When a vacancy of Al next to interstitial H in alpha-Al2O3 (R-3c) (charge -1, spin 1/2, about C1 symmetry, nucleus: Al with 6 O at 1.82 to 1.98 Å, 1.93 Å from the atom with the most spin) is calculated with r2SCAN on HSE06 geometries (remark: the isotropic part lacks core polarization), the ²⁷Al Fermi contact coupling A_iso is -19.9 MHz and the axial part b of the aluminum-27 hyperfine interaction (A∥ = A_iso + 2b) is 0.89 MHz.